1. rambergite (manganese sulfide): r²SCAN linear pressure coefficient of Eg -60.3 meV/GPa, calculated band gap volume deformation potential 3.61 eV, calculated volume deformation potential of the minimum direct band gap 3.55 eV, volume dependence of the magnetic moment, ∂ln m/∂ln V 0.24, B 59.9 GPa; vs lab value: MnS (alabandite, Fm-3m): bulk modulus = 72 GPa (powder, isothermal, static compression)
2. ScRh3Ga2 (P-3m1): r²SCAN perceptual lightness L* 74, color coordinate a* 0.00, CIELAB b* 4, C* 4
3. Mg3RuAg2In3 (P-62m): r²SCAN perceptual lightness L* 81, color coordinate a* 0.00, CIELAB b* -4, C* 4
4. Ag2HgGeTe4 (I-42m): r²SCAN+rVV10 perceptual lightness L* 61, color coordinate a* 0.00, CIELAB b* -3, C* 3
5. Ag2ZnBr4 (I-42m): r²SCAN+rVV10 average atomic basin volume of silver from Bader analysis 24.5 Å³, average atomic basin volume of zinc from Bader analysis 13.8 Å³, average atomic basin volume of bromine from Bader analysis 35.2 Å³
6. Tl4PaU3S12 (Im-3m): r²SCAN+rVV10 mean Bader charge on thallium atoms 0.72 e, mean Bader charge on protactinium atoms 2.34 e, mean Bader charge on uranium atoms 2.17 e, mean Bader charge on sulfur atoms -0.98 e
7. La2AgPtO6 (C2/m): r²SCAN mean Bader charge on silver atoms 0.92 e, mean Bader charge on lanthanum atoms 2.16 e, mean Bader charge on platinum atoms 1.59 e, mean Bader charge on oxygen atoms -1.14 e
8. ZnTiSiO5 (Cc): r²SCAN shifted to the HSE06 gap RI (long-wavelength limit) 1.90, clamped-ion dielectric permittivity ε(∞) 3.62, refractive index at 589 nm 1.95, long-wavelength birefringence 0.066, 589 nm birefringence 0.073, νd 29
9. C8H10Cd2N4O10S (P-1): r²SCAN+rVV10 nearest-neighbour O–H distance 0.98 angstrom, nearest-neighbour N–H distance 1.03 angstrom, nearest-neighbour C–H distance 1.08 angstrom, nearest-neighbour C–O distance 1.25 angstrom, nearest-neighbour C–N distance 1.31 angstrom, dNN(C–C) 1.37 angstrom
10. Sr2RhO5 (Pnma): r²SCAN shifted to the HSE06 gap calculated optical absorption onset relative to Eg 0.05 eV, direct absorption onset at α = 10 μm⁻¹ 1.75 eV, 589 nm absorption coefficient due to k-conserving transitions 34 per μm, photovoltaic efficiency limit of a 0.5 μm film from direct optical transitions 29.2 %
11. CaBi2RhO6 (P21/c): r²SCAN C44 40.8 GPa, C55 56.4 GPa, C66 45.9 GPa, C15 -15.5 GPa, C25 -9.5 GPa, C35 -17.6 GPa
12. MnRhAs2 (P-3m1): r²SCAN perceptual lightness L* 77, color coordinate a* -2, CIELAB b* 2, C* 3
13. LiPuN2 (I41/amd): r²SCAN perceptual lightness L* 60, color coordinate a* -2, CIELAB b* -1, C* 2
14. Rh3Ir2Pt3 (Immm): r²SCAN Rh 4d electron count per atom (filled states) 8.2, centroid of the occupied Rh 4d PDOS (EF = 0) -2.96 eV, Ir 5d electron count per atom (filled states) 7.8, centroid of the occupied Ir 5d PDOS (EF = 0) -3.79 eV, Pt 5d electron count per atom (filled states) 8.8, centroid of the occupied Pt 5d PDOS (EF = 0) -4.00 eV
15. YMg2Ru (Cmcm): r²SCAN ε2 at 0.5 eV excluding the intraband (Drude) term 59, ε2 at 0.75 eV excluding the intraband (Drude) term 53, ε2 at 1 eV excluding the intraband (Drude) term 30, ε2 at 1.25 eV excluding the intraband (Drude) term 21, ε2 at 1.5 eV excluding the intraband (Drude) term 21, ε2 at 2 eV excluding the intraband (Drude) term 18
16. YNi2P2 (I4/mmm): r²SCAN (remark: metallic, and in good metals electrons carry most of the heat) κel at 300 K from the Wiedemann–Franz relation 41 W/(m·K), B/G 1.70, speed of longitudinal sound waves 6.59 km s⁻¹, transverse sound velocity 3.79 km s⁻¹, mean sound velocity vm 4.20 km s⁻¹, TD 520 K, minimum lattice thermal conductivity κ_min 1.4 W/(m·K)
17. HgAuO2 (P-1): r²SCAN shifted to the HSE06 gap RI (long-wavelength limit) 2.69, clamped-ion dielectric permittivity ε(∞) 7.24, refractive index at 589 nm 3.13, long-wavelength birefringence 0.355, 589 nm birefringence 0.704, direct absorption onset at α = 1 μm⁻¹ 1.98 eV
18. PbMg3(CO3)4 (R32): r²SCAN main component Vzz of the EFG tensor at Pb -10.1 ×10²¹ V/m², asymmetry parameter of the electric field gradient at Pb 0.00, main component Vzz of the EFG tensor at Mg 0.41 ×10²¹ V/m², asymmetry parameter of the electric field gradient at Mg 0.08, magnitude of the Mg quadrupole coupling constant 1.99 MHz, highest-frequency Mg NQR line 0.596 MHz
19. Ca3P2F (C2/c): HSE06 calculated band gap Eg 1.95 eV
20. WMo3Te2Se4S2 (P3m1): r²SCAN+rVV10 nearest-neighbour Mo–S distance 2.44 angstrom, nearest-neighbour Mo–Se distance 2.53 angstrom, nearest-neighbour W–Te distance 2.69 angstrom
21. NaGa2VO6 (C2/c): r²SCAN electron density-of-states effective mass 2.4 m0, conduction band effective density of states Nc at 300 K 9.3e+19 per cm³, energy of the next conduction band above the lowest one 0.17 eV, hole effective mass mh* 22 m0, valence band DOS mass 20 m0, VB effective density of states at 300 K 2.2e+21 per cm³
22. Ba3SrCa2 (P4/mmm): r²SCAN nearest-neighbour Ba–Ca distance 4.14 angstrom, nearest-neighbour Ba–Sr distance 4.28 angstrom
23. Mg3In2Ga2 (P-1): r²SCAN average volume per atom 21.6 Å³/atom
24. BaLa2WO7 (P21/c): r²SCAN C11 138 GPa, C12 73.0 GPa, C13 78.3 GPa, C22 174 GPa, C23 69.3 GPa, C33 202 GPa
25. RhGe (Pnma): r²SCAN rigidity modulus 63.8 GPa, Young's modulus 170 GPa, Poisson's coefficient ν 0.33, D_calc 9.65 g cm⁻³, B 157 GPa, elastic anisotropy index Aᵁ 2.2; vs lab value: density = 9.7 g/cm³ (orthorhombic)
26. PtZn2Al (P63/mmc): r²SCAN D(EF) with spin-orbit interaction 0.20 per eV per atom, cohesive energy with SOC 3.49 eV/atom
27. LaRhPtAl5 (Imm2): r²SCAN Pt 5d electron count per atom (filled states) 9.0, centroid of the occupied Pt 5d PDOS (EF = 0) -4.50 eV, Al 3p electron count per atom (filled states) 2.1, centroid of the occupied Al 3p PDOS (EF = 0) -3.50 eV
28. LuCo3 (R-3m): r²SCAN dNN(Co–Co) 2.37 angstrom, nearest-neighbour Lu–Co distance 2.85 angstrom
29. C3H9Br2N (P21/c): r²SCAN+rVV10 K0 13 GPa
30. CsHg2AlSe4 (I222): r²SCAN+rVV10 average atomic basin volume of cesium from Bader analysis 36.9 Å³, average atomic basin volume of mercury from Bader analysis 27.9 Å³, average atomic basin volume of aluminum from Bader analysis 6.3 Å³, average atomic basin volume of selenium from Bader analysis 37.0 Å³
31. NaLa2AgSe4 (P2/m): r²SCAN+rVV10 shifted to the HSE06 gap RI (long-wavelength limit) 2.56, clamped-ion dielectric permittivity ε(∞) 6.54, refractive index at 589 nm 2.78, long-wavelength birefringence 0.127, 589 nm birefringence 0.162, direct absorption onset at α = 1 μm⁻¹ 2.90 eV
32. Tl4TeCl2 (I-42d): r²SCAN+rVV10 average volume per atom 31.6 Å³/atom